Simulation summary

gaseous As(NH2)(NHtBu)2, name: aminobis(tert-butylamino)arsine | ωB97X-D3(BJ) | As-N distance (center to ligand): 1.849 Å | smallest N-As-N angle: 94 degrees | largest N-As-N angle: 99 degrees